Calculated properties

- Q³ α-cristobalite SiO<sub>2</sub>(101) surface (4.9 SiOH nm⁻²), band of the Si-O stretch of OH bonded to Si (mixed with the motion of the slab's own bonds; bend of OH bonded to Si; the higher in wavenumber of 2 such; 2 modes per cell) at the reacting site after the step O-MoCl4* + N2H4 → O-MoCl3(NHNH2)* + HCl (earlier: MoCl5 binds at O-H and loses Cl as HCl), 1.6 nm² cell: rev-vdW-DF2 (remark: not checked against measurements; the product may have lower forms) infrared intensity (per cell, field normal to the surface) 270 km/mol
- m-hafnium(IV) oxide, complex of Si on the Hf site and a N interstitial defect (Si<sub>Hf</sub>–N<sub>i</sub>), charge +2, spin 1/2, about C1 symmetry, nucleus: O with 3 Hf at 2.05 to 2.13 Å, 2.51 Å from the atom with the most spin: DD-PBE0 on HSE06 geometries isotropic ¹⁷O hyperfine coupling a -5.00 MHz, axial ¹⁷O hyperfine coupling b (A∥ = a + 2b) -2.09 MHz, net spin on the atom (in its Voronoi cell) 0.012 electrons